RbTl2InCl4 (P2/m, no. 10) / r²SCAN + SOC / valence-band spin splitting Δv: 0.00 meV / spin-splitting coefficient αVB: 0.00 eV Å / spin-orbit-induced spin splitting in the conduction band: 0.00 meV / spin-splitting strength α in the conduction band: 0.00 eV Å
AcSI (R-3m, no. 166) / r²SCAN + SOC / valence-band spin splitting Δv: 0.00 meV / spin-splitting coefficient αVB: 0.00 eV Å / spin-orbit-induced spin splitting in the conduction band: 0.00 meV / spin-splitting strength α in the conduction band: 0.00 eV Å
CaSnF6 (P312, no. 149) / r²SCAN + SOC / valence-band spin splitting Δv: 17 meV / spin-splitting coefficient αVB: 0.06 eV Å / spin-orbit-induced spin splitting in the conduction band: 0.00 meV
LuAg2ScO4 (P-3m1) / r²SCAN + SOC / valence-band spin splitting Δv: 0.00 meV / spin-splitting coefficient αVB: 0.00 eV Å / spin-orbit-induced spin splitting in the conduction band: 0.00 meV / spin-splitting strength α in the conduction band: 0.00 eV Å
K2SiO2(OH)2·5H2O (P21, no. 4) / r²SCAN + SOC / valence-band spin splitting Δv: 0.00 meV / spin-orbit-induced spin splitting in the conduction band: 0.00 meV
C2H8CdN4O8Re2S2 (P-1, no. 2) / r²SCAN + SOC / valence-band spin splitting Δv: 0.00 meV / spin-splitting coefficient αVB: 0.00 eV Å / spin-orbit-induced spin splitting in the conduction band: 0.00 meV / spin-splitting strength α in the conduction band: 0.00 eV Å
Sr2CaBiN (P4/mmm, no. 123) / r²SCAN + SOC / valence-band spin splitting Δv: 0.00 meV / spin-splitting coefficient αVB: 0.00 eV Å / spin-orbit-induced spin splitting in the conduction band: 0.00 meV / spin-splitting strength α in the conduction band: 0.00 eV Å
Li3YBr6 (lithium yttrium bromide) (C2/c, no. 15) / r²SCAN + SOC / valence-band spin splitting Δv: 0.00 meV / spin-splitting coefficient αVB: 0.00 eV Å / spin-orbit-induced spin splitting in the conduction band: 0.00 meV / spin-splitting strength α in the conduction band: 0.00 eV Å
Tl2GeBr4 (C2/m, no. 12) / r²SCAN + SOC / valence-band spin splitting Δv: 0.00 meV / spin-splitting coefficient αVB: 0.00 eV Å / spin-orbit-induced spin splitting in the conduction band: 0.00 meV / spin-splitting strength α in the conduction band: 0.00 eV Å
C4H7Al3FN2O12P3 (P-1, no. 2) / r²SCAN + SOC / valence-band spin splitting Δv: 0.00 meV / spin-splitting coefficient αVB: 0.00 eV Å / spin-orbit-induced spin splitting in the conduction band: 0.00 meV / spin-splitting strength α in the conduction band: 0.00 eV Å
Li2B3O4F3 (P212121, no. 19) / r²SCAN + SOC / valence-band spin splitting Δv: 0.00 meV / spin-orbit-induced spin splitting in the conduction band: 0.00 meV
ordered Sr0.5Ca0.5Ga2O4 (Imm2, no. 44) / r²SCAN + SOC / valence-band spin splitting Δv: 5 meV / spin-orbit-induced spin splitting in the conduction band: 0.00 meV
Ba2B2O5 (P21/c) / r²SCAN + SOC / valence-band spin splitting Δv: 0.00 meV / spin-splitting coefficient αVB: 0.00 eV Å / spin-orbit-induced spin splitting in the conduction band: 0.00 meV / spin-splitting strength α in the conduction band: 0.00 eV Å
KSrP (Pnma) / r²SCAN + SOC / valence-band spin splitting Δv: 0.00 meV / spin-splitting coefficient αVB: 0.00 eV Å / spin-orbit-induced spin splitting in the conduction band: 0.00 meV / spin-splitting strength α in the conduction band: 0.00 eV Å
Na3Pa2NbN6 (C2/m, no. 12) / r²SCAN + SOC / valence-band spin splitting Δv: 0.00 meV / spin-splitting coefficient αVB: 0.00 eV Å / spin-orbit-induced spin splitting in the conduction band: 0.00 meV / spin-splitting strength α in the conduction band: 0.00 eV Å
Ca6AsP2N (P21/c) / r²SCAN + SOC / valence-band spin splitting Δv: 0.00 meV / spin-splitting coefficient αVB: 0.00 eV Å / spin-orbit-induced spin splitting in the conduction band: 0.00 meV / spin-splitting strength α in the conduction band: 0.00 eV Å
ordered Rb1.5Li1.5Sb (R-3m, no. 166) / r²SCAN + SOC / valence-band spin splitting Δv: 0.00 meV / spin-splitting coefficient αVB: 0.00 eV Å / spin-orbit-induced spin splitting in the conduction band: 0.00 meV / spin-splitting strength α in the conduction band: 0.00 eV Å
Ag3CuS2 (I41/a, no. 88) / r²SCAN + SOC / valence-band spin splitting Δv: 0.00 meV / spin-splitting coefficient αVB: 0.00 eV Å / spin-orbit-induced spin splitting in the conduction band: 0.00 meV / spin-splitting strength α in the conduction band: 0.00 eV Å
NaH3 (C2/m) / r²SCAN + SOC / valence-band spin splitting Δv: 0.00 meV / spin-splitting coefficient αVB: 0.00 eV Å / spin-orbit-induced spin splitting in the conduction band: 0.00 meV / spin-splitting strength α in the conduction band: 0.00 eV Å
Nb2SeSBr2 (Imm2) / r²SCAN + SOC / valence-band spin splitting Δv: 0.00 meV / spin-orbit-induced spin splitting in the conduction band: 6 meV / spin-splitting strength α in the conduction band: 0.09 eV Å
HgGeF3 (P-1, no. 2) / r²SCAN + SOC / valence-band spin splitting Δv: 0.00 meV / spin-splitting coefficient αVB: 0.00 eV Å / spin-orbit-induced spin splitting in the conduction band: 0.00 meV / spin-splitting strength α in the conduction band: 0.00 eV Å
Rb2SiSeS2 (C2/m) / r²SCAN + SOC / valence-band spin splitting Δv: 0.00 meV / spin-splitting coefficient αVB: 0.00 eV Å / spin-orbit-induced spin splitting in the conduction band: 0.00 meV / spin-splitting strength α in the conduction band: 0.00 eV Å
Rb5TaTl2As4 (Pnma) / r²SCAN + SOC / valence-band spin splitting Δv: 0.00 meV / spin-splitting coefficient αVB: 0.00 eV Å / spin-orbit-induced spin splitting in the conduction band: 0.00 meV / spin-splitting strength α in the conduction band: 0.00 eV Å
monoclinic barium disilicate / r²SCAN + SOC / valence-band spin splitting Δv: 0.00 meV / spin-splitting coefficient αVB: 0.00 eV Å / spin-orbit-induced spin splitting in the conduction band: 0.00 meV / spin-splitting strength α in the conduction band: 0.00 eV Å
C6H8Ag2N4O6S (P-1) / r²SCAN + SOC / valence-band spin splitting Δv: 0.00 meV / spin-splitting coefficient αVB: 0.00 eV Å / spin-orbit-induced spin splitting in the conduction band: 0.00 meV / spin-splitting strength α in the conduction band: 0.00 eV Å
Cs4ZnGe2O7 (P-1, no. 2) / r²SCAN + SOC / valence-band spin splitting Δv: 0.00 meV / spin-splitting coefficient αVB: 0.00 eV Å / spin-orbit-induced spin splitting in the conduction band: 0.00 meV / spin-splitting strength α in the conduction band: 0.00 eV Å
Cs2Ti2S9 (R3, no. 146) / r²SCAN + SOC / valence-band spin splitting Δv: 3 meV / spin-orbit-induced spin splitting in the conduction band: 0.00 meV
Ag4RhF7 (C2/m) / r²SCAN + SOC / valence-band spin splitting Δv: 0.00 meV / spin-splitting coefficient αVB: 0.00 eV Å / spin-orbit-induced spin splitting in the conduction band: 0.00 meV / spin-splitting strength α in the conduction band: 0.00 eV Å
K2YGaBr6 (R3, no. 146) / r²SCAN + SOC / valence-band spin splitting Δv: 0.00 meV / spin-splitting coefficient αVB: 0.07 eV Å / spin-orbit-induced spin splitting in the conduction band: 5 meV / spin-splitting strength α in the conduction band: 0.10 eV Å
MgCd5P2Cl6 (P-3m1) / r²SCAN + SOC / valence-band spin splitting Δv: 0.00 meV / spin-splitting coefficient αVB: 0.00 eV Å / spin-orbit-induced spin splitting in the conduction band: 0.00 meV / spin-splitting strength α in the conduction band: 0.00 eV Å
Sr2CaWN4 (Pmn21, no. 31) / r²SCAN + SOC / valence-band spin splitting Δv: 0.00 meV / spin-orbit-induced spin splitting in the conduction band: 1 meV
C10H15LiO2S (P-1) / r²SCAN + SOC / valence-band spin splitting Δv: 0.00 meV / spin-splitting coefficient αVB: 0.00 eV Å / spin-orbit-induced spin splitting in the conduction band: 0.00 meV / spin-splitting strength α in the conduction band: 0.00 eV Å